{"compound": "AgCuZnSiTe2Se2", "space_group": "P1", "method": "DFT (LDA)", "reciprocal of the direction-averaged inverse hole effective mass [m_e]": 0.219, "enthalpy of mixing ΔH_mix from the I-4 end members AgCuZnSiSe4 and AgCuZnSiTe4 [meV per atom]": 11.21}
{"compound": "SrPt3Ga2", "space_group": "#191", "method": "HISS", "calculated E_gap [eV]": 0.0}
{"compound": "SrTiF6", "space_group": "#166", "method": "hybrid DFT (HSE06)", "calculated direct gap E_g,dir [eV]": 6.824}
{"compound": "Ti2CuSn", "space_group": "#123", "method": "AM05", "remark": "without LO-TO splitting", "ω_max(Γ) [cm-1]": 306}
{"compound": "SO3", "space_group": "#14", "system": "strained +4.5% in shear between [001] and [010]", "method": "BEEF-vdW", "ΔE vs. the undeformed cell [meV per atom]": 0.570, "shear stress τ [GPa]": 0.281}
{"compound": "Zn6Se5S", "space_group": "P31m", "method": "hybrid DFT (HSE06)", "remark": "doubtful: it includes the strain energy of another functional's geometry", "enthalpy of mixing ΔH_mix from the P63mc end members ZnS and ZnSe [meV per atom]": 3.275}
{"compound": "CaMgPtGaO6", "space_group": "R3", "method": "DFT (LDA)", "N(E) within ~0.4 eV of E_F [states/eV per atom]": 0.443}
{"compound": "Ba3Sb2O8", "space_group": "#166", "system": "biaxial ε_∥ = -1.2%, (0001) plane", "method": "DFT (PBEsol)", "remark": "without LO-TO splitting", "ω_max(Γ) [cm-1]": 750}
{"compound": "Rh3Ag", "space_group": "Cmmm", "method": "hybrid DFT (HSE06)", "N(E) within ~0.2 eV of E_F [states/eV per atom]": 0.902, "mean carrier speed at the Fermi energy [10⁵ m/s]": 4.802}
{"compound": "Fe6BSiGe", "space_group": "P-6", "method": "r2SCAN+rVV10", "formation energy from the elements [eV per atom]": -0.2}
{"compound": "KRbLaYTe3S", "space_group": "Pm", "method": "DFT (r2SCAN)", "ε_∞ (isotropic average)": 5.332, "isotropically averaged refractive index n(λ → ∞)": 2.309}
{"compound": "ScPtCo2", "space_group": "#123", "system": "under an applied pressure of 10 GPa", "method": "hybrid DFT (HSE06)", "magnetization M [μB per atom]": 0.7}
{"compound": "BaCaW2S8", "space_group": "I-4", "method": "DFT (r2SCAN)", "reciprocal of the direction-averaged inverse hole effective mass [m_e]": 1.563, "largest normal-mode wavenumber at the simulation cell's Brillouin-zone center [cm-1]": 482.5}
{"compound": "K2Mg2PAs", "space_group": "#99", "method": "PET-OMAD-S (machine-learned potential)", "compression modulus [GPa]": 29}
{"compound": "RbKNaTiOF5", "space_group": "#44", "method": "r2SCAN+D3(BJ)", "ε_∞ (isotropic average)": 2.285, "isotropically averaged refractive index n(λ → ∞)": 1.512}
{"compound": "HfAu2Al", "space_group": "P63/mmc", "method": "hybrid DFT (HSE06)", "formation energy from the elements [eV per atom]": -0.5}